| Formula | Case | Functional | Remark | Result |
|---|---|---|---|---|
| α-cristobalite SiO2(101) surface with 4.9 single silanols/nm² | etch step (*O)SiCl3 + HF(g) → *OH + SiCl3F(g) (HF breaking the last Si-O back bond; once the site has reacted with 2 HCl), 1.63 nm² cell | HSE06-D3(BJ)//r2SCAN+rVV10 | not checked against measurements | adsorption energy before reaction (negative if bound) -0.59 eV; reaction energy (from the separated reactants to the separated products) 0.12 eV; reaction energy (from the separated reactants to the adsorbed products, before desorption) -0.21 eV; desorption energy of the gaseous product 0.34 eV |
| Ge(110), with one H on each top Ge atom | etch step (*Ge)(*GeH)2GeH + NH3(g) → (*GeH)2GeH(NH2) + *GeH (NH3 breaking the Ge-Ge back bond), 1.36 nm² cell | HSE06-D3(BJ)//r2SCAN+rVV10 | not checked against measurements | adsorption energy before reaction (negative if bound) -0.16 eV; reaction energy (from the separated reactants to the product) 0.94 eV; reaction energy (from the separated reactants to the product, at the best site found) 0.88 eV |
| Si(100)(2×1)-Br, one Br atop each dimer atom | etch step (*Si)2SiBr2 + HBr(g) → (*Si)SiBr3 + *SiH (HBr breaking the Si-Si back bond; once the site has reacted with 1 Br2), 1.18 nm² cell | rev-vdW-DF2//r2SCAN+rVV10 | not checked against measurements; includes the strain of a crowded layer; one ligand starts as a bridge to another atom | adsorption energy before reaction (negative if bound) -0.18 eV |
| (0001)-oriented beta-Si3N4 with surface concentrations of 6.0 NH2/nm2 and 6.0 NH/nm2 | reaction N-Ta(NH2)2(NMe2)2* + NH3 → N-Ta(NH2)3(NMe2)* + HNMe2 (co-reactant's ligand exchange; following N-H* + Ta(NMe2)5 → N-Ta(NMe2)4* + HNMe2 and then N-Ta(NMe2)4* + NH3 → N-Ta(NH2)(NMe2)3* + HNMe2 and then N-Ta(NH2)(NMe2)3* + NH3 → N-Ta(NH2)2(NMe2)2* + HNMe2; the grafted Ta is bonded to one NH of the surface), 1.50 nm² cell | HSE06-D3(BJ)//r2SCAN+rVV10 | not checked against measurements | adsorption energy before reaction (negative if bound) -0.44 eV; reaction energy (from the separated reactants to the separated products) 0.03 eV; reaction energy (from the separated reactants to the adsorbed products, before desorption) 0.19 eV |
| 2×1 reconstructed (001) surface of 3C-SiC covered with H | reaction SiHCl(g) + H* → SiH2Cl* (insertion in a surface bond) at a surface Si atom, 1.52 nm² cell | ωB97M-V//r2SCAN+rVV10 | not checked against measurements | adsorption energy before reaction (negative if bound) -0.60 eV; reaction energy (from the separated reactants to the product) -1.97 eV |
| amorphous-phase Al2O3 with a clean, unfunctionalized surface | etch step *AlCl2 + HCl(g) → *AlCl2-Cl + H (on 1 O) (HCl splitting its H-Cl bond; once the site has reacted with 2 HCl), at a site with one Al that starts bonded to O at 1.84, O at 1.87, O at 1.90, Cl at 2.12 and Cl at 2.39 Å, 1.11 nm² cell | r2SCAN+rVV10 | not checked against measurements; one patch of a glass that a learned potential made | adsorption energy before reaction (negative if bound) -0.78 eV; reaction energy (from the separated reactants to the product) -0.81 eV |